First-principles data

Compound; System; Method; Remark; Result
In-Ga-O in the amorphous phase (In:Ga at. ratio 2:1); "In atom (bonded to 6 O; 3.17 Å from the defect) at an O vacancy (charge +2; the missing O was bonded to 3 In and 1 Ga; nearest metals In at 2.3 Å, Ga at 2.4 Å, In at 2.5 Å, In at 3.2 Å and Ga at 3.5 Å)"; HSE06 on r2SCAN geometries; "such values missed their lab check, which had only other elements; a learned potential made the glass"; quadrupole coupling constant C_Q of ¹¹⁵In 338 MHz
amorphous In-Zn oxide (In:Zn = 2:1); In atom (bonded to 5 O at 2.11 to 2.16 Å), defect-free, quenched sample 5; HSE06 on r2SCAN geometries; "such values missed their lab check, which had only other elements; a learned potential made the glass"; quadrupole coupling constant C_Q of ¹¹⁵In -190 MHz
In-Zn-O in the amorphous phase (In:Zn at. ratio 5:1); "In atom (with a share of the trapped electrons; neighbours O at 2.11, 2.17, 2.17 and 2.62 Å; nearest metal In at 2.78 Å; 3.29 Å from the defect) at interstitial H (charge -1; as a hydroxyl; nearest metals In at 2.7 Å, In at 2.7 Å, In at 2.9 Å, In at 3.3 Å and In at 3.3 Å)"; LAK on r2SCAN geometries; "such values missed their lab check, which had only other elements; a learned potential made the glass; metals trap two of the electrons, and in HSE06 such forms are almost never as stable as charge +1; includes a lasting rearrangement of the glass"; "quadrupole coupling constant C_Q of ¹¹⁵In -378 MHz; electric-field-gradient (EFG) asymmetry η 0.09"
amorphous In-Ga-Zn oxide (In:Ga:Zn = 3:1:1); "In atom (bonded to 5 O; 3.88 Å from the defect) at an O vacancy with one H 2.9 Å away (charge -1; as H on metal; the missing O was bonded to 2 In, 1 Ga and 1 Zn; the metals nearest to the vacant site are Ga at 1.4 Å, In at 2.0 Å, In at 2.2 Å, Zn at 2.4 Å and Ga at 3.2 Å)"; r2SCAN; "such values missed their lab check, which had only other elements; a learned potential made the glass; the structure isn't a minimum in HSE06; it may ionize in a larger cell; metals trap two of the electrons, and in HSE06 such forms are almost never as stable as charge +1"; "quadrupole coupling constant C_Q of ¹¹⁵In 309 MHz; electric-field-gradient (EFG) asymmetry η 0.30"